DFT results

At the DFT (LDA) level, the (100) surface of HfFe4Ge6 (space group I-42m) (9.1 Å film) shows a magnetic moment of 0.26 μB per atom.
At the SCAN+rVV10 level, Fe$_{8}$Co$_{6}$MnNi (space group Fmmm) shows a magnetic moment of 2.39 μB per atom.
According to r2SCAN+rVV10, VRe$_{2}$O$_{8}$ (space group P$\bar{3}$m1) has a magnetic moment of 0.27 μB per atom.
According to HISS, LaU3As4 (space group Pm-3m) (remark: doubtful: the cells may be in different spin or electronic states, so their differences needn't come from the stated change) has a magnetic moment of 0.94 μB per atom.
At the hybrid DFT (HSE06) level, a (11$\bar{2}$0)-cut slab of LiCrSe$_{2}$ (~7 Å thick ({110} of the parent cubic lattice), outermost Li replaced by Cu) shows a magnetic moment of 0.75 μB per atom.
At the DFT (PBEsol) level, a (111)-cut slab of Hf$_{2}$Co$_{6}$B (ca. 9 Å thick, in the ordered crystal's own setting) shows a magnetic moment of 0.38 μB per atom.
At the DFT (PBEsol) level, the La$_{3}$Mn$_{2}$N$_{5}$ (010) surface (space group Immm) (7.5 Å slab) (remark: not the ground state) shows a magnetic moment of 0.46 μB per atom.
At the DFT (LDA) level, the CoPdNi$_{3}$ (11$\bar{2}$0) surface (space group R3m) (6.3 Å slab) shows a magnetic moment of 0.83 μB per atom.